- C16H15FN2O4 in P-1: HSE06 calculated E$_{g}$^dir 4.18 eV, calculated E$_{g}$^SOC 4.17 eV